the study of adsorption in HSE06+D4 (starting from r²SCAN's structures) run on Ni3In2Se2 (space group R-3m), (0001) surface finished: ΔE_ads of H (HSE06-D4) = -0.33 eV, CO adsorption energy (HSE06+D4) = -1.00 eV, E_ads(H) − E_ads(CO) (HSE06+D4) = 0.67 eV
DFT (r2SCAN) run on LaGaTe2 (space group Pmc21) finished: average volume per atom = 31.8 Å³/atom